Simulation summary

Si: the Si(001) surface with 1 B, 1 C, 1 Si and 1 H added, structure c951d0 by PBEsol → energy from the start -2.20 eV